Simulation summary

When Mg3SSe2 [Immm] (-1% biaxial strain in the (001) plane) is calculated with PET-OMat-S (machine-learned potential), the volume per atom is 19.6 Å^3/atom.